Computed values

Crystal	Theory	Remark	Result
freestanding 1T-HfS2 monolayer with one Sb adatom	HSE06	depends on the cell's size; a charge is only barely stable; such values missed their lab check	E(0/−) - E_VBM 2.10 eV; E_CBM - E(0/−) 0.08 eV; Fermi-level position of the 0/-1 charge-state transition, with the vacuum level as zero -4.96 eV
yttrium adatom on free-standing monolayer hexagonal BN	rev-vdW-DF2	such values missed their lab check	E(2+/+) - E_VBM -1.16 eV; Fermi-level position of the +2/+1 charge-state transition, with the vacuum level as zero -7.14 eV; E(+/0) - E_VBM 1.82 eV; Fermi-level position of the +1/0 charge-state transition, with the vacuum level as zero -4.16 eV